DFT results

HSE06 hybrid DFT gives Mg3Zr [P4/mmm, No. 123] (remark: doubtful: it includes the strain energy of another functional's geometry) a formation energy from the elements of 0.0 eV/atom. r2SCAN+D4 gives ordered Hg0.125Zn0.875Se [P3m1, No. 156] (remark: doubtful: it includes the strain energy of another functional's geometry) a formation energy from the elements of -0.7 eV/atom. DFT-LDA gives BaSrTiSeS3 [P21, No. 4] (remark: doubtful: it includes the strain energy of another functional's geometry) a formation energy from the elements of -2.0 eV/atom. HSE06 hybrid DFT gives ordered PbSe0.5Te0.5 [I-42d, No. 122] a formation energy from the elements of -0.3 eV/atom. GGA-PBEsol predicts that ordered Al0.2Ga0.8P0.8Sb0.2 [R3m, No. 160] has a formation energy from the elements of -0.3 eV/atom. BLYP predicts that Mo3Nb3Pt2 [R32, No. 155] (remark: doubtful: it includes the strain energy of another functional's geometry) has a formation energy from the elements of -0.2 eV/atom. GGA-PBEsol predicts that TiSn2O6 [P-31m, No. 162] has a formation energy from the elements of -2.1 eV/atom. HSE06 hybrid DFT gives Au2SiS3 [Cc] a formation energy from the elements of -0.3 eV/atom. PBEsol+D3(BJ) gives GaAl3As2Sb2 [Cm] a formation energy from the elements of -0.2 eV/atom. RPA@r2SCAN predicts that ordered Mg0.5Hg0.5S [P-4m2, No. 115] has a formation energy from the elements of -1.0 eV/atom. rVV10 gives TaMo2S5Se [P3m1, No. 156] a formation energy from the elements of -1.0 eV/atom. HSE06 hybrid DFT gives ordered PbSnSeTe0.5S0.5 [Cm, No. 8] a formation energy from the elements of -0.4 eV/atom.